Computed values

MgAuF5 (P-1), neutral point defect v_F (site 2 of 3), 28-atom cell
functional: hybrid DFT (HSE06)
remark: doubtful
theoretical largest Eg near the Fermi energy: 2.855 eV